DFT results

compound, symmetry, theory, cell volume per atom [Å³/atom]
Li2O2Pt, "Immm, #71", HSE06, 10.4
C2FeGd, "Amm2, #38", r²SCAN+rVV10, 12.6
FK2O5V, "Pnma, #62", r2SCAN, 15.6
MgCu2Be3, R3m, r2SCAN, 10.7
Eu2La3Pb3, "P63/mcm, #193", r2SCAN, 35.5
NaS8Y5, "I-4, #82", r2SCAN, 20.8
Ba2FeAuO6, Fm-3m, r²SCAN+U, 13.2
K2Pd3Se4S2, C2/m, r2SCAN, 23.5